HSE06 gives the hafnium–vacancy pair moving on the yttrium sublattice in cubic Y$_2$O$_3$ (path: the lowest for long-range travel, charge -2) (remark: a rival form or path lies close; not checked against measurements) a minimum eigenvalue of ΔP$_{ij}$ = P$_{ij}$(saddle) − ⟨P$_{ij}$(ground state)⟩, averaged over orientations, P being the elastic dipole tensor (positive for expansion) of -4.4 eV, a middle eigenvalue of ΔP = P$_{saddle}$ − ⟨P$_{ground}$ state⟩, with ⟨ ⟩ the average over orientations (positive for lattice expansion) of 8.4 eV and a largest principal value of the saddle-point elastic dipole tensor relative to the orientationally averaged ground-state dipole tensor (positive for lattice expansion) of 16.9 eV. PBEsol predicts that carbon interstitial migration in Ni (Fm-3m) (path: the lowest for long-range travel) (remark: the same calculation in RPBE missed its lab check) has a minimum eigenvalue of ΔP$_{ij}$ = P$_{ij}$(saddle) − ⟨P$_{ij}$(ground state)⟩, averaged over orientations, P being the elastic dipole tensor (positive for expansion) of 2.9 eV, a middle eigenvalue of ΔP = P$_{saddle}$ − ⟨P$_{ground}$ state⟩, with ⟨ ⟩ the average over orientations (positive for lattice expansion) of 4.1 eV and a largest principal value of the saddle-point elastic dipole tensor relative to the orientationally averaged ground-state dipole tensor (positive for lattice expansion) of 4.1 eV. HSE06 gives Ta migration by the interstitial mechanism in rutile GeO2 (P42/mnm) (path: the lowest for long-range travel along one line, charge +3) (remark: a rival form or path lies close; not checked against measurements) a minimum eigenvalue of ΔP$_{ij}$ = P$_{ij}$(saddle) − ⟨P$_{ij}$(ground state)⟩, averaged over orientations, P being the elastic dipole tensor (positive for expansion) of -17.6 eV, a middle eigenvalue of ΔP = P$_{saddle}$ − ⟨P$_{ground}$ state⟩, with ⟨ ⟩ the average over orientations (positive for lattice expansion) of -5.3 eV and a largest principal value of the saddle-point elastic dipole tensor relative to the orientationally averaged ground-state dipole tensor (positive for lattice expansion) of 6.1 eV. HSE06 predicts that As migration by the interstitial mechanism in rhombohedral LaAlO3 (R-3c) (path: the lowest for long-range travel, charge +3) (remark: rough, as the host's stress is far from linear; an unconfirmed saddle; not checked against measurements) has a minimum eigenvalue of ΔP$_{ij}$ = P$_{ij}$(saddle) − ⟨P$_{ij}$(ground state)⟩, averaged over orientations, P being the elastic dipole tensor (positive for expansion) of -9.6 eV, a middle eigenvalue of ΔP = P$_{saddle}$ − ⟨P$_{ground}$ state⟩, with ⟨ ⟩ the average over orientations (positive for lattice expansion) of -3.5 eV and a largest principal value of the saddle-point elastic dipole tensor relative to the orientationally averaged ground-state dipole tensor (positive for lattice expansion) of 12.8 eV. HSE06 predicts that chromium interstitial migration in HfO$_2$ (Pca2$_1$) (path: the lowest for long-range travel along one line, charge 0) (remark: a change of spin could lower the barrier; the supercell may bias an open shell's anisotropy; not checked against measurements) has a minimum eigenvalue of ΔP$_{ij}$ = P$_{ij}$(saddle) − ⟨P$_{ij}$(ground state)⟩, averaged over orientations, P being the elastic dipole tensor (positive for expansion) of -2.9 eV, a middle eigenvalue of ΔP = P$_{saddle}$ − ⟨P$_{ground}$ state⟩, with ⟨ ⟩ the average over orientations (positive for lattice expansion) of 6.7 eV and a largest principal value of the saddle-point elastic dipole tensor relative to the orientationally averaged ground-state dipole tensor (positive for lattice expansion) of 24.3 eV. r2SCAN gives Ar migration by the interstitial mechanism in zinc-blende InP (F-43m) (path: the lowest for long-range travel, charge 0) (remark: a rival form or path lies close; this method missed its lab check) a minimum eigenvalue of ΔP$_{ij}$ = P$_{ij}$(saddle) − ⟨P$_{ij}$(ground state)⟩, averaged over orientations, P being the elastic dipole tensor (positive for expansion) of -1.5 eV, a middle eigenvalue of ΔP = P$_{saddle}$ − ⟨P$_{ground}$ state⟩, with ⟨ ⟩ the average over orientations (positive for lattice expansion) of -0.8 eV and a largest principal value of the saddle-point elastic dipole tensor relative to the orientationally averaged ground-state dipole tensor (positive for lattice expansion) of 9.1 eV. r2SCAN gives cobalt interstitial migration in hexagonal La$_2$O$_3$ (path: the lowest for long-range travel within one plane, charge +1) (remark: the supercell may bias an open shell's anisotropy; not checked against measurements) a minimum eigenvalue of ΔP$_{ij}$ = P$_{ij}$(saddle) − ⟨P$_{ij}$(ground state)⟩, averaged over orientations, P being the elastic dipole tensor (positive for expansion) of 6.2 eV, a middle eigenvalue of ΔP = P$_{saddle}$ − ⟨P$_{ground}$ state⟩, with ⟨ ⟩ the average over orientations (positive for lattice expansion) of 8.7 eV and a largest principal value of the saddle-point elastic dipole tensor relative to the orientationally averaged ground-state dipole tensor (positive for lattice expansion) of 15.3 eV. r2SCAN gives aluminum interstitial migration in bixbyite Sc$_2$O$_3$ (path: the lowest for long-range travel, charge +3) (remark: a rival form or path lies close; not checked against measurements) a minimum eigenvalue of ΔP$_{ij}$ = P$_{ij}$(saddle) − ⟨P$_{ij}$(ground state)⟩, averaged over orientations, P being the elastic dipole tensor (positive for expansion) of -10.8 eV, a middle eigenvalue of ΔP = P$_{saddle}$ − ⟨P$_{ground}$ state⟩, with ⟨ ⟩ the average over orientations (positive for lattice expansion) of 0.1 eV and a largest principal value of the saddle-point elastic dipole tensor relative to the orientationally averaged ground-state dipole tensor (positive for lattice expansion) of 3.1 eV.